## amorphous InGaZnO4 of low density (4.75 g/cm³), Zn atom (neighbours O at 1.89, 1.92, 1.99 and 2.14 Å; nearest metal Zn at 2.73 Å; 2.5 Å from the defect) at an O vacancy holding two H (charge +1; as two H on metals; the missing O was bonded to 1 In and 3 Zn; nearest metals Zn at 1.8 Å, In at 2.0 Å, Zn at 2.1 Å, Zn at 3.0 Å and Zn at 3.1 Å)
LAK on r²SCAN geometries results
remark: a learned potential made the glass; the structure isn't a minimum in HSE06; the isotropic part lacks core polarization; this form is never the stable one in HSE06
isotropic ⁶⁷Zn hyperfine coupling: -9.7 MHz
principal ⁶⁷Zn hyperfine value (smallest in size): -8.6 MHz
principal ⁶⁷Zn hyperfine value (middle in size): -9.4 MHz
principal ⁶⁷Zn hyperfine value (largest in size): -10.9 MHz